1. clean AlN(101̄0), ordered monolayer of the amine C12H27N (R-NH2 → RNH2*, R = dodecyl), molecules packed at 2.59 per nm², 2 to a cell: rev-vdW-DF2 (remark: this kind of calculation missed its lab check; such tilts were far too large; protons moved, so the layer isn't quite the equation's product) mean tilt angle θ of the tails relative to the surface normal 63 °